Relaxed structures from a DFT study of these cases:
- the sublimation Ti2(C7H17N2O)2(OiPr)6(s) → Ti2(C7H17N2O)2(OiPr)6(g) (C7H17N2O has SMILES CN(C)CC([O-])CN(C)C); molecular crystal, hypothetical packing copied from the Zr analogue, an ordered model of a disordered crystal
- the sublimation 1/2 Ti2(C7H17N2O)2(OiPr)6(s) → TiC16H38N2O4(g) (C7H17N2O has SMILES CN(C)CC([O-])CN(C)C); molecular crystal, hypothetical packing copied from the Zr analogue, an ordered model of a disordered crystal
- solid Ti2(C7H17N2O)2(OiPr)6 (C7H17N2O has SMILES CN(C)CC([O-])CN(C)C); molecular crystal, hypothetical packing copied from the Zr analogue, an ordered model of a disordered crystal
- gaseous Ti2(C7H17N2O)2(OiPr)6 (C7H17N2O has SMILES CN(C)CC([O-])CN(C)C); hypothetical packing copied from the Zr analogue, an ordered model of a disordered crystal
- gaseous TiC16H38N2O4, the monomer of Ti2(C7H17N2O)2(OiPr)6 (C7H17N2O has SMILES CN(C)CC([O-])CN(C)C); hypothetical packing copied from the Zr analogue, an ordered model of a disordered crystal

They can include metastable forms, forms that only their symmetry keeps from distorting, and reference structures, such as a clean host or a free molecule. Many lattices were held, and may come from another functional.

A free molecule (32 C, 76 H, 4 N, 8 O and 2 Ti atoms), relaxed in rev-vdW-DF2:
122
pbc="F F F"
H -1.361 4.605 -3.484
H -1.652 5.888 -2.269
H -2.927 5.451 -3.454
H -4.159 3.761 -0.481
H -4.524 4.982 -1.728
H -3.37 5.372 -0.412
H 1.811 -2.773 3.63
H 1.364 -1.593 4.904
H 2.9 -2.516 5.012
H 4.117 0.715 3.921
H 4.168 -0.521 5.209
H 2.739 0.551 5.06
H -2.588 -3.565 2.607
H -3.634 -2.263 3.241
H -2.709 -3.297 4.369
H -0.802 -0.009 4.315
H -1.595 -1.186 5.403
H -2.576 -0.187 4.29
H 1.457 4.019 2.392
H 1.639 2.557 1.373
H 0.37 3.747 0.996
H -1.82 2.857 3.949
H -1.745 3.842 2.462
H -0.695 4.242 3.854
H -5.069 -0.266 -0.711
H -5.229 1.494 -0.458
H -6.249 0.36 0.477
H -3.589 1.484 2.953
H -5.36 1.391 2.702
H -4.371 2.533 1.744
H 3.347 1.418 0.278
H 4.521 1.397 -1.067
H 4.053 2.949 -0.307
H 3.396 3.84 -2.606
H 2.18 2.985 -3.587
H 3.805 2.278 -3.377
H 2.79 -1.262 -4.423
H 2.952 -2.941 -5.022
H 3.605 -2.486 -3.423
H 0.453 -4.413 -2.584
H 2.152 -4.193 -2.092
H 1.76 -4.822 -3.73
H 0.455 -3.299 -0.338
H -0.867 -4.499 -0.305
H -0.784 -3.23 0.954
H -3.18 -2.411 0.36
H -3.276 -3.739 -0.836
H -3.566 -2.051 -1.344
H -1.933 3.243 -0.106
H -0.669 3.886 -1.18
H 2.643 0.572 2.225
H 1.132 -0.012 2.959
H -0.573 -2.378 3.486
H 0.513 2.073 3.572
H -4.202 -0.539 1.616
H 1.713 2.657 -1.143
H 0.64 -2.608 -4.234
H -1.301 -2.806 -2.038
H -2.369 1.378 -1.61
H 1.3 -2.111 1.6
H 1.32 0.924 -4.388
H 0.548 -0.587 -4.943
H -0.139 0.985 -5.449
H -2.258 0.074 -4.549
H -2.349 -0.363 -2.8
H -1.416 -1.384 -3.92
H 3.17 -4.979 0.536
H 2.159 -3.952 1.573
H 3.94 -3.956 1.797
H 4.47 -4.067 -1.22
H 5.36 -3.034 -0.055
H 4.53 -2.294 -1.461
H -1.573 2.245 -3.807
H 0.081 2.437 -3.127
H 3.406 -0.872 -0.142
H 3.994 -1.517 1.424
O -1.447 -1.235 2.036
O -0.656 1.43 2.025
O -2.902 0.623 0.528
O 2.064 0.81 -1.981
O 1.16 -1.78 -2.431
N -2.665 4.025 -1.933
N 2.936 -0.989 3.574
O -1.114 -1.147 -0.856
O -0.451 1.249 -0.816
O 1.029 -0.446 0.424
C -2.124 5.041 -2.823
C -3.726 4.564 -1.095
C 2.213 -2.013 4.314
C 3.513 -0.012 4.485
C -2.681 -2.797 3.388
C -1.625 -0.732 4.4
C 0.913 3.253 1.816
C -1.146 3.416 3.282
C -5.247 0.513 0.045
C -4.388 1.529 2.199
C 3.685 1.958 -0.617
C 3.005 2.845 -2.872
C 2.778 -2.321 -4.128
C 1.451 -4.121 -2.937
C -0.611 -3.444 -0.11
C -2.966 -2.693 -0.681
C -1.63 3.328 -1.162
C 2.113 -0.339 2.555
C -1.514 -1.812 3.325
C -0.061 2.499 2.719
C -4.173 0.461 1.13
C 2.543 2.096 -1.622
C 1.448 -2.691 -3.474
C -1.477 -2.528 -0.977
C -1.396 1.899 -1.663
C 1.86 -1.202 1.305
C 0.362 0.444 -4.621
C -1.706 -0.35 -3.687
C 3.12 -4.002 1.041
C 4.456 -3.092 -0.707
C -0.845 1.841 -3.075
C 3.191 -1.603 0.654
N -0.489 0.443 -3.416
N 3.22 -2.94 0.049
Ti -1.156 0.127 0.854
Ti 0.661 -0.316 -1.493

The crystal (TiC16H38N2O4), relaxed in rev-vdW-DF2 with the lattice free:
{"group": "C2/c", "cell": {"a": 22.387, "b": 11.832, "c": 31.498, "beta": 99.82}, "sites": [["C", "8f", 0.0067, 0.1293, 0.1871], ["C", "8f", 0.0114, 0.3305, 0.0579], ["C", "8f", 0.0294, 0.104, 0.584], ["C", "8f", 0.0309, 0.0455, 0.9136], ["C", "8f", 0.0429, 0.1039, 0.538], ["C", "8f", 0.0597, 0.2011, 0.7026], ["C", "8f", 0.0637, 0.3625, 0.9978], ["C", "8f", 0.0652, 0.4314, 0.8787], ["C", "8f", 0.0679, 0.3106, 0.1961], ["C", "8f", 0.0699, 0.1816, 0.1941], ["C", "8f", 0.0763, 0.4564, 0.801], ["C", "8f", 0.0944, 0.2053, 0.0481], ["C", "8f", 0.1032, 0.4028, 0.8443], ["C", "8f", 0.1051, 0.4276, 0.5846], ["C", "8f", 0.1152, 0.0953, 0.7672], ["C", "8f", 0.1197, 0.1466, 0.7232], ["C", "8f", 0.1212, 0.2701, 0.3974], ["C", "8f", 0.1473, 0.2329, 0.3282], ["C", "8f", 0.1528, 0.206, 0.0817], ["C", "8f", 0.163, 0.2649, 0.6095], ["C", "8f", 0.1724, 0.4368, 0.652], ["C", "8f", 0.1854, 0.2344, 0.9263], ["C", "8f", 0.191, 0.0551, 0.5051], ["C", "8f", 0.1991, 0.4245, 0.503], ["C", "8f", 0.2055, 0.2597, 0.0646], ["C", "8f", 0.2189, 0.4859, 0.2715], ["C", "8f", 0.2223, 0.2088, 0.6306], ["C", "8f", 0.2255, 0.2502, 0.3909], ["C", "8f", 0.2269, 0.1677, 0.2402], ["C", "8f", 0.2343, 0.1854, 0.8668], ["C", "8f", 0.2386, 0.3974, 0.7896], ["C", "8f", 0.2456, 0.4958, 0.4847], ["H", "8f", 0.0014, 0.4205, 0.4418], ["H", "8f", 0.0054, 0.1432, 0.5158], ["H", "8f", 0.01, 0.0366, 0.1868], ["H", "8f", 0.0179, 0.2992, 0.0913], ["H", "8f", 0.0183, 0.1544, 0.2871], ["H", "8f", 0.0193, 0.1565, 0.3441], ["H", "8f", 0.0196, 0.3939, 0.8703], ["H", "8f", 0.0225, 0.139, 0.6993], ["H", "8f", 0.0259, 0.1935, 0.5944], ["H", "8f", 0.0273, 0.2834, 0.4613], ["H", "8f", 0.0285, 0.4307, 0.7917], ["H", "8f", 0.0291, 0.3193, 0.9735], ["H", "8f", 0.0293, 0.044, 0.4232], ["H", "8f", 0.041, 0.0486, 0.8806], ["H", "8f", 0.0428, 0.3454, 0.1657], ["H", "8f", 0.0452, 0.3391, 0.2227], ["H", "8f", 0.0485, 0.0169, 0.5271], ["H", "8f", 0.0486, 0.2713, 0.7229], ["H", "8f", 0.0519, 0.453, 0.9975], ["H", "8f", 0.0604, 0.4764, 0.3811], ["H", "8f", 0.0626, 0.2346, 0.6704], ["H", "8f", 0.0628, 0.1465, 0.06], ["H", "8f", 0.0659, 0.4022, 0.6001], ["H", "8f", 0.0682, 0.087, 0.9355], ["H", "8f", 0.0764, 0.2978, 0.3807], ["H", "8f", 0.0781, 0.4508, 0.3038], ["H", "8f", 0.0806, 0.028, 0.7634], ["H", "8f", 0.0848, 0.1508, 0.5361], ["H", "8f", 0.0866, 0.3996, 0.9105], ["H", "8f", 0.0953, 0.15, 0.2252], ["H", "8f", 0.098, 0.3903, 0.552], ["H", "8f", 0.1013, 0.4309, 0.7754], ["H", "8f", 0.102, 0.1604, 0.7889], ["H", "8f", 0.1027, 0.2655, 0.3129], ["H", "8f", 0.1031, 0.3094, 0.8398], ["H", "8f", 0.1043, 0.1697, 0.0175], ["H", "8f", 0.1053, 0.4797, 0.0813], ["H", "8f", 0.1079, 0.355, 0.9872], ["H", "8f", 0.1141, 0.3459, 0.2013], ["H", "8f", 0.1172, 0.1792, 0.4063], ["H", "8f", 0.1262, 0.2317, 0.6256], ["H", "8f", 0.1333, 0.3198, 0.4271], ["H", "8f", 0.1402, 0.4022, 0.6723], ["H", "8f", 0.1429, 0.253, 0.1101], ["H", "8f", 0.143, 0.2439, 0.9034], ["H", "8f", 0.1433, 0.139, 0.3313], ["H", "8f", 0.1531, 0.458, 0.4924], ["H", "8f", 0.1532, 0.2354, 0.5757], ["H", "8f", 0.1552, 0.2133, 0.728], ["H", "8f", 0.1588, 0.0052, 0.5201], ["H", "8f", 0.1588, 0.0585, 0.7823], ["H", "8f", 0.1657, 0.4711, 0.1498], ["H", "8f", 0.1753, 0.0591, 0.4699], ["H", "8f", 0.1797, 0.2503, 0.3065], ["H", "8f", 0.1852, 0.2936, 0.9532], ["H", "8f", 0.1877, 0.1185, 0.2466], ["H", "8f", 0.1881, 0.1464, 0.9386], ["H", "8f", 0.1882, 0.4942, 0.2403], ["H", "8f", 0.1914, 0.1419, 0.5179], ["H", "8f", 0.1919, 0.2023, 0.8444], ["H", "8f", 0.1947, 0.4402, 0.2939], ["H", "8f", 0.1971, 0.3488, 0.7927], ["H", "8f", 0.1979, 0.3514, 0.0586], ["H", "8f", 0.2002, 0.3365, 0.4916], ["H", "8f", 0.2086, 0.424, 0.5385], ["H", "8f", 0.2104, 0.2182, 0.0339], ["H", "8f", 0.2106, 0.2493, 0.2259], ["H", "8f", 0.2189, 0.4206, 0.6688], ["H", "8f", 0.2276, 0.2965, 0.15], ["H", "8f", 0.2278, 0.1559, 0.3931], ["H", "8f", 0.2314, 0.2301, 0.6654], ["H", "8f", 0.2332, 0.2831, 0.4242], ["H", "8f", 0.2352, 0.0954, 0.8767], ["H", "8f", 0.2412, 0.0638, 0.7332], ["H", "8f", 0.2432, 0.3153, 0.7288], ["H", "8f", 0.2468, 0.419, 0.9998], ["N", "8f", 0.0677, 0.3182, 0.0412], ["N", "8f", 0.1627, 0.3885, 0.6089], ["N", "8f", 0.1659, 0.2878, 0.3696], ["N", "8f", 0.2374, 0.2598, 0.9048], ["O", "8f", 0.0767, 0.0523, 0.6124], ["O", "8f", 0.1012, 0.1481, 0.1607], ["O", "8f", 0.1383, 0.0626, 0.6965], ["O", "8f", 0.1637, 0.4382, 0.8574], ["O", "8f", 0.1697, 0.0931, 0.0934], ["O", "8f", 0.2143, 0.0896, 0.6271], ["O", "8f", 0.2257, 0.0969, 0.1683], ["O", "8f", 0.2271, 0.4891, 0.9398], ["Ti", "8f", 0.1397, 0.0174, 0.147], ["Ti", "8f", 0.2414, 0.4532, 0.8854]]}

A free molecule (32 C, 76 H, 4 N, 8 O and 2 Ti atoms), relaxed in rev-vdW-DF2:
122
pbc="F F F"
H 5.983 0.648 1.978
H 5.649 -0.794 2.992
H 6.169 0.746 3.751
H 3.592 -0.704 4.495
H 2.62 0.8 4.482
H 4.269 0.823 5.157
H -3.048 -2.626 -2.821
H -2.082 -4.115 -2.556
H -2.845 -3.792 -4.148
H -0.792 -3.99 -5.299
H 0.145 -4.307 -3.804
H 0.59 -2.94 -4.878
H -4.215 -2.331 1.613
H -3.19 -3.402 2.608
H -4.286 -4.1 1.38
H -2.281 -5.308 0.23
H -1.237 -4.649 1.526
H -0.828 -4.344 -0.182
H 3.28 -4.759 -0.342
H 1.725 -4.896 0.527
H 1.741 -4.513 -1.218
H 2.99 -0.992 -0.819
H 2.615 -2.265 -2.013
H 4.12 -2.365 -1.053
H -0.668 -0.778 5.105
H 1.054 -1.229 5.267
H -0.219 -2.342 5.845
H 0.959 -3.871 2.564
H 0.777 -4.209 4.313
H 2.026 -3.06 3.745
H 1.921 1.596 -4.01
H 3.396 0.684 -3.568
H 1.799 0.13 -2.991
H 4.389 2.844 -2.601
H 3.536 3.711 -1.299
H 2.896 3.759 -2.965
H -2.303 5.067 0.592
H -3.557 3.797 0.475
H -3.67 5.263 -0.536
H -0.706 4.302 -2.736
H -0.761 5.49 -1.411
H -2.058 5.472 -2.637
H -3.164 1.145 -0.458
H -4.449 0.956 0.773
H -3.405 -0.433 0.347
H -2.689 -0.688 2.856
H -3.792 0.666 3.25
H -2.066 0.748 3.711
H 3.186 -0.832 2.056
H 3.93 0.419 1.017
H 0.514 -1.561 -3.096
H -0.239 -2.554 -1.831
H -2.963 -3.024 -0.434
H 2.838 -2.714 1.024
H -1.017 -2.666 3.499
H 3.047 1.259 -1.169
H -2.873 3.288 -1.862
H -2.517 2.16 1.718
H 1.413 0.763 2.725
H -2.175 -0.939 -1.765
H 1.603 4.373 -0.194
H 0.117 4.923 0.625
H 1.689 5.051 1.478
H 0.571 3.824 3.287
H -0.122 2.191 2.954
H -0.908 3.639 2.284
H -3.889 -0.141 -4.318
H -4.692 1.116 -3.316
H -3.929 -0.28 -2.528
H -1.629 2.795 -4.217
H -3.415 2.873 -4.232
H -2.559 1.737 -5.325
H 2.65 2.936 2.512
H 2.855 2.637 0.762
H -0.521 1.007 -3.375
H -1.428 -0.243 -4.286
O -1.679 -2.05 0.823
O 0.995 -2.359 0.195
O 0.285 -1.293 2.694
O 1.272 2.251 -1.48
O -1.308 2.864 -0.665
N 4.185 0.775 3.06
N -1.161 -2.601 -3.767
O -1.079 0.785 1.246
O 1.331 0.446 0.685
O -0.427 -0.081 -1.117
C 5.562 0.317 2.939
C 3.638 0.403 4.359
C -2.336 -3.318 -3.295
C -0.26 -3.505 -4.466
C -3.617 -3.254 1.603
C -1.661 -4.448 0.528
C 2.261 -4.346 -0.261
C 3.059 -2.069 -1.023
C 0.044 -1.616 5.059
C 1.001 -3.427 3.569
C 2.409 1.017 -3.209
C 3.394 3.12 -2.218
C -2.973 4.53 -0.1
C -1.377 4.837 -2.049
C -3.425 0.656 0.492
C -2.768 0.406 2.934
C 3.371 0.263 1.957
C -0.459 -1.893 -2.695
C -2.499 -3.173 0.564
C 2.311 -2.852 0.055
C 0.007 -2.272 3.681
C 2.553 1.873 -1.953
C -2.175 3.842 -1.205
C -2.443 1.061 1.594
C 2.018 0.965 1.822
C -1.196 -0.639 -2.184
C 1.091 4.441 0.773
C 0.06 3.188 2.538
C -3.832 0.43 -3.361
C -2.548 2.198 -4.309
C 2.19 2.463 1.623
C -1.403 0.347 -3.339
N 0.88 3.084 1.314
N -2.597 1.198 -3.249
Ti -0.131 -1.091 0.905
Ti -0.031 1.647 -0.298

A free molecule (16 C, 38 H, 2 N, 4 O and 1 Ti atoms), relaxed in rev-vdW-DF2:
61
pbc="F F F"
H -2.204 0.749 4.269
H -3.521 1.898 3.868
H -2.305 2.306 5.123
H -1.095 4.329 2.39
H -1.646 4.317 4.087
H -2.837 4.118 2.762
H 0.348 2.94 -1.184
H 1.904 3.255 -0.362
H 1.681 3.734 -2.07
H 3.767 2.29 -2.74
H 3.804 0.573 -2.246
H 3.975 1.858 -1.018
H 2.918 -2.52 -2.336
H 2.59 -4.168 -2.944
H 2.967 -3.909 -1.215
H -0.784 -4.428 -1.19
H 0.754 -5.053 -0.533
H 0.339 -5.326 -2.251
H -2.467 -2.258 -2.689
H -3.748 -1.087 -3.112
H -3.057 -1.101 -1.459
H -2.42 1.381 -1.658
H -3.11 1.443 -3.31
H -1.412 1.921 -3.034
H -1.129 2.429 1.121
H -2.761 1.805 1.495
H 1.46 1.313 -2.708
H 0.469 -2.858 -2.673
H -1.522 -0.368 -4.021
H -1.756 -0.278 2.395
H 0.94 -2.93 1.742
H -0.635 -2.159 2.026
H 0.622 -2.099 3.312
H 2.872 -1.646 1.272
H 2.713 -0.829 2.866
H 2.814 0.137 1.346
H 0.85 1.244 1.848
H 0.408 0.351 3.334
O 1.607 0.629 -0.769
O 0.829 -2.383 -0.697
O -0.563 -0.468 -2.219
O -1.208 -0.051 0.428
N -1.567 2.433 3.162
C -2.444 1.815 4.149
C -1.802 3.868 3.095
C 1.441 2.965 -1.319
C 3.466 1.579 -1.954
C 2.45 -3.485 -2.091
C 0.277 -4.605 -1.42
C -2.825 -1.23 -2.528
C -2.204 1.222 -2.725
C -1.7 1.82 1.843
C 1.954 1.596 -1.756
C 0.968 -3.294 -1.782
C -1.759 -0.222 -2.948
C -1.139 0.397 1.767
C 0.443 -2.077 2.219
C 2.43 -0.786 1.796
C 0.324 0.353 2.229
N 0.97 -0.832 1.632
Ti 0.263 -0.619 -0.612

A free molecule (16 C, 38 H, 2 N, 4 O and 1 Ti atoms), relaxed in rev-vdW-DF2:
61
pbc="F F F"
H 2.027 -3.306 -3.027
H 1.302 -2.92 -4.621
H 1.117 -4.556 -3.906
H -2.159 -3.195 -3.235
H -1.239 -4.521 -3.998
H -1.266 -2.898 -4.762
H -3.066 -0.027 -0.782
H -3.465 -1.367 0.332
H -4.533 0.065 0.235
H -4.237 0.442 2.815
H -2.579 0.553 3.472
H -3.197 -1.011 2.873
H -0.439 2.337 3.31
H 0.669 3.307 4.321
H 0.722 1.52 4.394
H 3.2 3.384 3.686
H 3.763 2.399 2.306
H 3.246 1.601 3.818
H 1.574 3.922 -0.914
H 0.756 4.32 -2.452
H 1.265 2.635 -2.116
H -1.136 1.793 -2.472
H -1.685 3.462 -2.826
H -2.47 2.521 -1.526
H -1.097 -1.423 -2.263
H 0.119 -1.024 -3.511
H -2.683 1.494 1.156
H 1.427 3.213 1.926
H -0.885 4.187 -0.557
H 1.935 -1.449 -1.873
H 2.986 -0.837 1.773
H 2.981 -0.844 -0.003
H 3.091 -2.405 0.884
H -0.363 -2.143 2.177
H 1.075 -1.488 3.01
H 1.15 -3.123 2.263
H -0.425 -2.324 -0.123
H 1.122 -3.188 -0.37
O -1.316 -0.048 1.223
O 1.482 1.153 1.852
O -0.317 2.313 0.026
O 0.711 0.039 -1.161
N -0.075 -3.095 -2.985
C 1.152 -3.483 -3.668
C -1.24 -3.441 -3.787
C -3.484 -0.272 0.206
C -3.204 0.078 2.702
C 0.579 2.384 3.726
C 3.043 2.443 3.135
C 0.86 3.555 -1.667
C -1.51 2.727 -2.024
C -0.087 -1.679 -2.63
C -2.667 0.395 1.31
C 1.615 2.355 2.604
C -0.491 3.259 -1.02
C 0.895 -1.317 -1.51
C 2.647 -1.389 0.889
C 0.733 -2.101 2.163
C 0.659 -2.187 -0.268
N 1.175 -1.467 0.913
Ti 0.24 0.67 0.557
